Simulation summary

When a (101)-oriented V3S surface (I-42m) (outermost layer a half-occupied layer of S, subsurface V) is calculated with r2SCAN meta-GGA, the E_surf is 2.1 J/m^2.

When the (010) surface of Ba5P4 (Pnma) (ending in P over 2 Ba, from the bulk band edges) is calculated with HSE06 hybrid DFT, the ionisation energy is 4.4 eV.

We ran r2SCAN+rVV10 with HSE06 band edges on V_Sb in CsK2Sb (Fm-3m) and found that its no. of unpaired e⁻ (charge +2) is 1 and its no. of unpaired e⁻ (charge +1) is 0.00.

We ran r2SCAN with HSE06 band edges on Sb_Mo in MoO3 (Pna2_1) (under the most favorable growth conditions for the defect) and found that its E_form at the VBM (q = +3) is -0.28 eV, its E_form at the VBM (q = +2) is -0.27 eV, its E_form at the VBM (q = 0) is 2.48 eV and its E_form at the VBM (q = -1) is 3.56 eV.